DFT results

According to r2SCAN molecular dynamics, the recoil ejection of HfF5 from the surface of rearranged form of amorphous HfO2 with F, then modified (added HF: 1.7 per nm²) (outward-normal kick to the whole HfF5 group incl. shared ligands, 1 Hf-O and 4 F-Hf bonds to the surface, Hf 1.84 Å below the highest atom, 1.19 nm² cell, 0 K, one trajectory, 10.25 eV recoil) (remark: may be off, as the trajectory didn't conserve energy well; a learned potential made the glass) has a change in potential energy ΔU at t = 20.8 fs of 1.71 eV, a change in potential energy ΔU at t = 43.3 fs of 3.42 eV, a change in potential energy ΔU at t = 71.8 fs of 4.75 eV, a change in potential energy ΔU at t = 103.3 fs of 5.16 eV, a change in potential energy ΔU at t = 140.8 fs of 5.38 eV and a change in potential energy ΔU at t = 184.3 fs of 5.93 eV.
According to HSE06, Ga on Ge's site next to interstitial H in diamond-cubic Ge (Fd-3m) (in its lowest form at each charge) (remark: it may have changed its form) has a change in defect formation energy at -2% biaxial strain in the (001) plane, most favorable orientation, charge state 0 of 126 meV.
At the r2SCAN+rVV10//rev-vdW-DF2 level, the dissociation of adsorbed SiH3SiH2 into adsorbed SiH3 and SiH2 on Si-terminated Mo3Si(110) with 4.4 preadsorbed Cl atoms per nm² (surface cell area 1.35 nm²) (remark: not checked against measurements; the layer rearranges into a higher form than its reference, and a lower one may exist; an adsorbate has partly split; an adsorbed state may be short-lived) shows a reaction energy E_rxn, non-interacting separate adsorbates of -0.64 eV.
At the HSE06 level, the (N_O + Ti_Zr) complex in monoclinic ZrO2 (charge +2, spin 1/2, on the O site with 3 Zr at a mean 2.09 Å, about C1 symmetry, nucleus: Zr with 6 O at 2.05 to 2.27 Å and 1 N at 2.37 Å, 2.37 Å from the atom with the most spin) (remark: hardly checked against measurements for such a metal; the isotropic part lacks core polarization) shows a b(⁹¹Zr) (axial hf coupling, A∥ = a + 2b) of 0.37 MHz.
At the r2SCAN+rVV10 level, the band of the rock of CH2 bonded to C and O (mixed with the bend of OH bonded to C and Hf; skeletal bend at OH bonded to C and Hf; the 3rd highest in wavenumber of 3 such; one mode per cell) at the reacting site after the step O-HfCl3* + glycol → O-HfCl2(OCH2CH2OH)* + HCl (earlier: HfCl4 binds at O-H and loses Cl as HCl) on hydroxylated α-cristobalite SiO2(101) (single silanols, 4.9 OH/nm²) (cell area 1.6 nm²) (remark: such values missed their lab check in r2SCAN+rVV10; the product may have lower forms) shows a harmonic frequency ω of 586 cm-1 and a harmonic wavenumber after deuteration (H → D) of 492 cm-1.
According to HSE06, a Hf atom (bonded to 6 O at 2.11 to 2.23 Å and 1 F at 2.11 Å; bonded to the added F; 5.2 Å into the amorphous HfO2 from the interface) at an O vacancy with added F (charge +1; 5.5 Å into the amorphous HfO2 from the interface) in a stack of non-crystalline HfO2 layer over a non-crystalline In2O3 underlayer (remark: one small model of the interface) has a ground-state IAO charge of Hf of 1.62 e.
According to RPBE//r2SCAN+rVV10, amorphous Si2N2O with 1.7 NH2/nm², 3.4 OH/nm² and 3.4 NH/nm², after uptake of 0.8 HF/nm² (1.18 nm² surface cell) (remark: a rebuilt layer, which a real surface needn't reach; one patch of a glass that a learned potential made; the starting surface has a lower form) has a modification-induced vacuum level shift, measured against the potential deep inside the slab of 0.12 eV.
According to RPBE, Ga substituting for Al at the Σ9 (221)[1-10] symmetric tilt grain boundary in fcc Al (one Ga atom per 0.48 nm² of boundary, pulled along its normal at 0 K with the lateral lattice held, 80-site bicrystal 5.6 Å across at its narrowest with boundaries 14 Å apart, strain counted from the clean bicrystal's length, tension positive) (remark: not fully relaxed) has a tensile stress at 19.5% strain of 5.2 GPa and a tensile stress at 21% strain of 5.2 GPa.
At the r2SCAN+rVV10 level, the reaction SiH2Cl2(g) → SiH2Cl* + Cl* (dissociative adsorption; SiH2Cl goes to the Ga adatom and Cl to the Ga rest atom) at an adatom and the nearest rest atom (bare Ga and bare Ga) on bare GaN(0001)-2×2 surface with Ga adatoms (1.05 nm² surface cell) (remark: not checked against measurements) shows an E_ads before reaction (negative = bound) of -0.66 eV and an energy of reaction from isolated reactants to product, at the best site identified of -2.20 eV.
According to rev-vdW-DF2, SiI2N(C(CH3)(NCH(CH3)2))(CH(CH3)2) on a CoSi2(110) surface with Co and Si atoms in its terminating layer (remark: this method missed its lab check) has a formation energy relative to CH4(g), NH3(g), SiH4(g), HI(g) and H2(g) of 2.71 eV.
At the HSE06 level, the (P_Si + Va_Si) complex in 3C-SiC (F-43m) (most stable configuration of each charge state) (remark: not checked against measurements) shows a relaxation volume for q = -1, EF at the VBM of -0.2 Å³, a V_rel (q = -1, EF = CBM) of 0.2 Å³, a minimum dE_f/dε over defect orientations for biaxial tensile strain in the (001) plane, q = -1, EF at the VBM of -27 meV/%, an upper bound over defect orientations of the formation energy change per unit tensile biaxial strain in the (001) plane, charge -1, Fermi level at VBM of 19 meV/%, a dE_f/dε for uniaxial stress ∥ [110] (ε > 0 in tension, q = -1, EF = E_VBM, min. over orientations) of -48 meV/% and a max ∂E_form/∂ε for [110] uniaxial stress, tension positive, maximum taken over orientations, charge state q = -1, εF = VBM of 31 meV/%.
According to r²SCAN, K_Mg in MgZn3Se4 (magnesium zinc selenide) (P-43m) (ordered alloy) has an unpaired electron number in the q = +1 state of 0.0, an unpaired electron number in the q = 0 state of 1 and an unpaired electron number in the q = -1 state of 0.0.
At the RPBE on r2SCAN geometries level, substitutional La on the Zr site in amorphous Zr41Si11N48 (averaged over sites) (remark: not checked against measurements; a learned potential made the glass; sites were chosen for an easy hop of the host's atom) shows a vacancy exchange barrier with a neighboring Zr vacancy of 1.21 eV.
According to r2SCAN on HSE06 geometries, Al on Hf's site next to W on Hf's site in HfZrO4 (Pc) (polar orthorhombic phase, Hf and Zr in alternate (001) planes, charge -1, spin 1, about C1 symmetry, nucleus: O with 1 W at 2.09 Å, 2 Zr at 2.14 to 2.29 Å and 1 Hf at 2.25 Å, 2.09 Å from the atom with the most spin) has a Voronoi atomic spin population ρ of 0.066 electrons.
According to harmonic transition-state theory on RPBE//rev-vdW-DF2, the reaction Ir(acac)3* → Ir(acac)2* + acac* on Ir(111) precovered with 3.7 NH per nm² (1.61 nm² cell, acac: acetylacetonate) (remark: the layer has a lower arrangement that the search missed; the search may have missed a lower arrangement of the layer; may be too fast, as any rise to the separated fragments isn't counted; the reactant is unbound in this method, so this means little) has a log10 of the forward rate constant in s⁻¹ at 200 °C of -5.7, a log10 of the forward rate constant in s⁻¹ at 300 °C of -2.3 and a log10 of the forward rate constant in s⁻¹ at 400 °C of 0.1.
According to RPBE ΔSCF on r2SCAN+rVV10 geometries, a C atom (bonded to H and 2 C, and to 2 Mo of the surface) of intact adsorbed (benzene)(1,3-cyclohexadiene)ruthenium on Mo(110)-(2×1) with 0.5 ML of O in threefold hollow sites (coverage 0.89 × 10¹⁴ cm⁻²) (remark: not checked against measurements; partly dissociated, with a bond stretched by over 18%; at best metastable, as a reacted form is lower) has a core-level C 1s binding-energy shift (relative to C bonded to H, 2 C and Ru in gaseous Ru(C6H6)(chd), a mean over 6 such atoms, after adding the adsorbate-free surface's work function) of -1.21 eV.